Simulation summary

α-zirconium phosphate (Zr(HPO$_{4}$)$_{2}$·H$_{2}$O) was studied in r²SCAN+rVV10, where its B/G equals 0.91, its v$_{l}$ equals 4.49 km s⁻¹, its transverse sound velocity equals 2.99 km s⁻¹, its v$_{m}$ equals 3.27 km s⁻¹, its θ$_{D}$ equals 442 K and its κ$_{L}$,min equals 1.2 W m⁻¹ K⁻¹.

Within r2SCAN, Ag$_{6}$SnF$_{12}$ (R-3, no. 148) (remark: metallic, and in good metals electrons carry most of the heat) is found to have a B/G of 6.17, a v$_{l}$ of 3.62 km s⁻¹, a transverse sound velocity of 1.32 km s⁻¹, a v$_{m}$ of 1.50 km s⁻¹, a θ$_{D}$ of 181 K and a κ$_{L}$,min of 0.57 W m⁻¹ K⁻¹.

Within r2SCAN, Ta$_{2}$Pt$_{3}$Zn (P4/mmm, no. 123) (remark: metallic, and in good metals electrons carry most of the heat) is found to have a B/G of 2.19, a v$_{l}$ of 4.57 km s⁻¹, a transverse sound velocity of 2.44 km s⁻¹, a v$_{m}$ of 2.72 km s⁻¹, a θ$_{D}$ of 325 K and a κ$_{L}$,min of 0.85 W m⁻¹ K⁻¹.

Within r2SCAN, Y$_{3}$HfRh$_{4}$ (P4/mmm, no. 123) (remark: metallic, and in good metals electrons carry most of the heat) is found to have a B/G of 3.45, a v$_{l}$ of 4.44 km s⁻¹, a transverse sound velocity of 2.03 km s⁻¹, a v$_{m}$ of 2.29 km s⁻¹, a θ$_{D}$ of 254 K and a κ$_{L}$,min of 0.66 W m⁻¹ K⁻¹.